Calculated properties

hydrogen transfer from adsorbed SiH$_{3}$N(C(CH$_{3}$)(NCH$_{3}$))(CH$_{3}$) to the Ir(111) surface leaving adsorbed SiH$_{2}$N(C(CH$_{3}$)(NCH$_{3}$))(CH$_{3}$) by harmonic transition-state theory on optB88-vdW//rev-vdW-DF2 (remark: the same calculation in rev-vdW-DF2 missed its lab check on barriers; it probably has a faster way to split; no saddle, as the path falls straight to the products; a reactant or product has no intact minimum; further bonds break past the saddle) → base-10 logarithm of the per-site reverse rate constant in s⁻¹ at 300 °C and unit coverages 11.3